Calculated properties

Formula, Space group, System, Theory, Remark, Result
TaB₂, P6/mmm, diffusion of interstitial Mg, r²SCAN, -, QTAIM (Bader) net atomic charge of Mg at the saddle point 1.52 e; magnetic moment of Mg at the transition state 0 μ_B; defect relaxation volume in the saddle-point configuration 22.1 Å3; d_min(Mg-B) at the TS 1.91 Å; d_min(Mg-Ta) at the TS 2.23 Å
4H-SiC, P63mc, "P on C's site next to Sc on Si's site, on the quasi-cubic site of C and the quasi-cubic site of Si, net spin 1 μB at charge +1 and 0 μB at charge 0", DD-r²SCAN, "from an extrapolated curve; such barriers missed their lab check, and real ones can be far lower", classical hole capture barrier at charge 0 from the configuration coordinate diagram 0.01 eV
α-Al2O3, R-3c, "Ga on Al's site next to interstitial O, charge -1, spin 1/2, about C1 symmetry, nucleus: Al with 7 O at 1.86 to 2.15 Å, 1.98 Å from the atom with the most spin, mean of 2 alike", r²SCAN on HSE06 geometries, this charge is never the stable one; the isotropic part lacks core polarization, isotropic component of the aluminum-27 hyperfine interaction -26.5 MHz; axial part b of the aluminum-27 hyperfine interaction (A∥ = A_iso + 2b) 0.71 MHz
Mg substituting for Cu at the Σ5 (210)[001] symmetric tilt grain boundary in fcc Cu, -, "one Mg atom per 0.14 nm² of boundary, pulled along its normal at 0 K with the lateral lattice held, 30-site bicrystal 3.6 Å across at its narrowest with boundaries 12 Å apart, strain counted from the clean bicrystal's length, tension positive", RPBE, -, normal stress σ at a strain of 0% -4.9 GPa; normal stress σ at a strain of 3% -0.4 GPa; normal stress σ at a strain of 6% 3.3 GPa; normal stress σ at a strain of 9% 6.5 GPa; normal stress σ at a strain of 12% 9.0 GPa; normal stress σ at a strain of 15% 10.4 GPa
rhombohedral perovskite LaAlO₃, -, "Sn-on-Al substitution (SnAl), ground-state configuration in each charge state", HSE06, "rough, as the host's stress is far from linear; it may have changed its form; not checked against measurements", (+1/-1) charge transition level above the VBM at +2% biaxial strain in the (001) plane 4.806 eV
reaction Si2H6* → 2 SiH3* on Si-terminated tetragonal MoSi2(112) precovered with 2.4 (CH3)3CN per nm², -, surface cell area 1.65 nm², RPBE//rev-vdW-DF2, not checked against measurements, reaction energy with each species adsorbed separately 0.22 eV
Ga₇AlAs₈, F4̄3m, "S-on-As substitution (SAs), ordered-alloy host, Wyckoff position 16e, coordinated by 1 Al and 3 Ga (mean bond length 2.45 Å)", HSE06 + a hydrogenic model with r²SCAN's band mass, "spin-orbit coupling matters here, and is left out; this method missed its lab check", (+/0) thermodynamic transition level above the valence band edge 1.48 eV; (+/0) thermodynamic transition level below the conduction band edge 0.00 eV
gas-phase formation of NbHI₄ and SiHCl₂I from NbI₅ and SiH₂Cl₂ via ligand exchange, -, -, PW6B95-D3(BJ)//ωB97X-D3(BJ), not checked against measurements, enthalpic barrier at 298 K from infinitely separated reactants along the singlet reaction path 47.1 kJ/mol
Pt adatom at a close-packed Au(100) step, -, -, PBEsol, "the same calculation in r2SCAN+rVV10 missed its lab check on barriers; the adatom is metastable, as it's lower once it enters or rearranges the surface", "activation energy for adatom hopping on the upper terrace 1.255 eV; activation energy for adatom hopping along the foot of the step 0.718 eV; downhill hopping barrier across the step, from the upper edge 1.543 eV; ES barrier for descent by hopping, E_saddle(step) − E_saddle(terrace) 0.206 eV; push-out barrier for step descent, from the upper edge 0.377 eV; step-edge (Ehrlich–Schwoebel) barrier for interlayer exchange, descent saddle minus terrace saddle -0.960 eV"
m-ZrO₂, -, "Mg–C defect pair (MgZr–CO), charge -1, spin 1/2, on the O site with 3 Zr at a mean 2.09 Å, about C1 symmetry, nucleus: O with 3 Zr at 2.04 to 2.13 Å, 2.81 Å from the atom with the most spin", r²SCAN on HSE06 geometries, "this charge is never the stable one; the sign means little, as η is near 1", eQV_zz/h at the ¹⁷O nucleus 0.74 MHz
sinoite (Si₂N₂O), -, "Cu-on-Si substitution (CuSi), N↑ − N↓ equivalent to 1 μB at q = -2 and 0 μB at q = -3", DD-r²SCAN, such values missed their lab check, "vertical emission energy for radiative electron capture at charge state -2 0.40 eV; vertical excitation energy from the defect level to the CBM, initial charge state -3 2.01 eV; vertical emission energy for radiative capture of a hole by the defect in charge state -3 6.04 eV; vertical hole photoionization energy of the defect in charge state -2 7.64 eV"
"gas-phase addition of SiH₂Cl₂ onto Ta((CH₃)₃CN)(N(CH₃)₂)3, yielding the adduct Ta(SiH₂ClNC(CH₃)₃)(N(CH₃)₂)3Cl", -, -, ωB97X-D3(BJ), -, "molar entropy of the transition structure for elementary step 2 of 2 on the singlet PES relative to the separated reactants (298 K, 1 bar) -215.2 J/(mol K); zero-point vibrational energy (ZPVE) of the transition state relative to the separated reactants for singlet step 2 of 2 10.5 kJ/mol"
Si vacancy decorated with 4 H atoms near the interface of HfO₂ on Si(001), -, "3.1 Å inside the Si from interface 1, where its top (001) surface meets HfO₂", HSE06, one site in one model, M_tot (spin) for charge state 0 0.00 μ_B
polar orthorhombic (Pca21) HfO2 with N on 3.12% of the anion sites and compensating vacancies on 1.56% of the O sites, -, "clamped to the polar phase's (001) plane at -2% biaxial strain, in its own lowest orientation, Hf32O61N2 cell", r²SCAN+rVV10, not checked against measurements, total energy relative to the ferroelectric orthorhombic (Pca2_1) film -27.4 meV per formula unit
gas-phase oxidative addition CuCp + CH3CH2I → Cu(C2H5)CpI, -, -, PW6B95-D3(BJ)//ωB97X-D3(BJ), the same calculation in ωB97M-V missed its lab check on activation energies; backside and radical paths weren't searched, enthalpic barrier at 298 K from infinitely separated reactants along the singlet reaction path -41.9 kJ/mol
the reaction CH3CH* → CH2CH* + H* on Al/Cu-terminated η2-CuAl(001) (axes b < c < a), -, -, harmonic transition-state theory on rev-vdW-DF2, this method missed its lab check on barriers, "base-10 logarithm of the forward reaction rate constant in s⁻¹ at 200 °C 1.9; base-10 logarithm of the forward reaction rate constant in s⁻¹ at 300 °C 3.9; base-10 logarithm of the forward reaction rate constant in s⁻¹ at 400 °C 5.2; log₁₀(k_−1/s⁻¹), reverse step, per site with θ = 1 for each reacting adsorbate, T = 300 °C 6.9"
"bare Si0.5Ge0.5(100), with buckled dimers (p(2×2))", -, "C atom (in CH3; bonded to 3 H, and to Si of the surface) of reacted GaMe3 (split into C2H6Ga (on Ge) and CH3 (on Si)), coverage 0.82 per nm²", PBEsol ΔSCF on r²SCAN+rVV10 geometries, not checked against measurements; one random arrangement of the alloy; other products may be lower, C 1s BE shift relative to C coordinated to 3 H and one Ga in trimethylgallium (TMG) vapor -0.87 eV
bare β-Si₃N₄ (0001) surface, -, "Si atom (bonded to 4 O, and to N of the surface) of intact adsorbed Si(OEt)4, at a coverage of 0.67/nm²", r²SCAN ΔSCF on r²SCAN+rVV10 geometries, "its lab check passed, but had no case like this; the surface is metastable, as it has a lower form; partly dissociated, with a bond stretched by over 18%", "Si 2p3/2 core-level binding energy (CLBE, from the surface's pre-adsorption vacuum level, aligned to one measured peak) 108.63 eV; ΔEB(Si 2p3/2) relative to the substrate line 1.82 eV; initial-state contribution to the substrate-referenced silicon 2p3/2 binding-energy shift 1.42 eV; Si 2p3/2 final-state shift vs. the substrate line 0.40 eV"
amorphous Ta₇₅Si₂₅ with one added B atom, -, "inserted into the largest voids, then relaxed, average over sites", RPBE on r²SCAN geometries, the same calculation in r2SCAN missed its lab check; a learned potential made the glass; single hops understate the barrier to diffusion, "migration barrier of the lowest-energy single hop, relative to its starting site 1.30 eV; insertion energy at the transition state of the easiest hop, with respect to bulk B 0.67 eV"
single N₂ molecule on free-standing 1H-MoS₂ monolayer with a nearest top-bottom pair of S vacancies, -, -, HSE06-D3(BJ) on r²SCAN+rVV10 geometries, "r2SCAN+rVV10 missed its lab check on the few such cases measured; the gas bonds to the opening on its way, and may stay there; the molecule can also react with the sheet; partly strain, at r2SCAN+rVV10's lattice constant", ΔE (free gas → permeation TS) 0.72 eV; activation barrier Ea for the physisorbed species to penetrate the sheet 0.93 eV
AlN, -, "H–B defect pair (Hᵢ–B_Al), charge 0, spin 1/2, about Cs symmetry, nucleus: N with 1 B at 1.60 Å and 3 Al at 1.92 to 1.93 Å, 1.6 Å from the atom with the most spin, mean of 2 alike", HSE06, this charge is never the stable one, a_iso(¹⁴N) 8.73 MHz; ¹⁴N anisotropic hyperfine constant b (A∥ = a + 2b) 2.45 MHz; ¹⁴N nuclear quadrupole coupling constant 1.53 MHz; asymmetry of the EFG tensor 0.15; Voronoi atomic spin population ρ 0.048 electrons; s-orbital spin population in the atom's PAW sphere 0.003 electrons
HfZrO₄, Pc, "F–Al defect pair (FO–AlZr), polar orthorhombic phase, Hf and Zr in alternate (001) planes, charge -1, spin 1/2, on the O site with 1 Hf and 2 Zr at a mean 2.11 Å, about C1 symmetry, nucleus: Hf with 7 O at 2.05 to 2.28 Å, 3.29 Å from the atom with the most spin", r²SCAN on HSE06 geometries, hardly checked against measurements for such a metal; the isotropic part lacks core polarization, isotropic hyperfine coupling constant of ¹⁷⁷Hf -15.1 MHz; axial part (A∥ − A_iso)/2 of the ¹⁷⁷Hf hyperfine tensor 3.48 MHz
"bare Ge(001)-(2×1) surface, biaxial strain −3.0%", -, "reaction Si2H6(g) → SiH3* + SiH3* (dissociative adsorption; the two halves go to the two atoms of one dimer) at whichever two nearby dimer atoms give the lowest path (bare Ge and bare Ge), 2.41 nm² surface cell", transition-state theory on RPBE//r²SCAN+rVV10, r2SCAN+rVV10 missed its lab check on barriers; a lower path may exist, "log10 of the number of barrier crossings per second per free site from the gas at 1 Torr, 300 °C -9.1; log10 of the number of barrier crossings per second per free site from the gas at 1 Torr, 400 °C -7.4; log10 of the number of barrier crossings per second per free site from the gas at 1 Torr, 500 °C -6.2"
tetragonal (P42/nmc) Hf0.5Zr0.5O2 with Al on 6.25% of the cation sites and Ta on 6.25% of the cation sites, -, "clamped to the polar phase's (001) plane at +2% biaxial strain, in its own lowest orientation, one quasi-random Hf14Zr14Al2Ta2O64 cell", PBEsol, "the same calculation in r2SCAN+rVV10 missed its lab check; the tetragonal cell is distorted, and is tetragonal only on average", total energy minus that of the monoclinic film 85.0 meV per formula unit